Computed values

vdW-DF2 predicts that clean TiN(100) with adsorbed GeCl4 (intact molecule, surface coverage 0.86 nm^-2) (remark: partly dissociated, with a bond stretched by over 18%) has a shortest adsorbate–surface Cl–Ti distance of 2.57 Å.
r2SCAN+rVV10 gives ZrCl4 adsorbed on fluorinated rutile TiO2(110), with 5.2 terminal F and 5.2 bridging F per nm² (coverage 0.87 per nm², intact) (remark: the surface is metastable, as it has a lower form) a shortest adsorbate–surface Cl–Ti distance of 2.48 Å, a shortest adsorbate–surface Zr–F distance of 2.22 Å and a largest change in Zr-Cl bond length on adsorption of 0.321 Å.
RPBE gives Cl* on clean TiC(100) (at an adsorbate coverage of 0.82 per square nanometre) a shortest adsorbate–surface Cl–Ti distance of 2.36 Å.
rev-vdW-DF2 predicts that CH3Cl adsorbed on Si-terminated C54-TiSi2(111) has a shortest Cl-Ti distance (adsorbate Cl, surface Ti) of 2.87 Å, a max. C-H bond length (adsorbate) of 1.10 Å and an intra-adsorbate C–Cl bond length of 1.81 Å.